First-principles data

| Formula | Space group | Functional | Debye temperature derived from elastic moduli [K] |
|---|---|---|---|
| TaMo3 | Fm-3m | PET-MAD-S 1.6 (machine-learned potential) | 355.6 |
| Zn2SnGeN4 | Pc | PET-MAD-S 1.6 (machine-learned potential) | 521.5 |
| WSnTe2Se2 | P-1 | PET-OMAD-S (machine-learned potential) | 159.2 |
| Ba4CdSnAs4 | Cm | PET-MAD-S 1.6 (machine-learned potential) | 190.8 |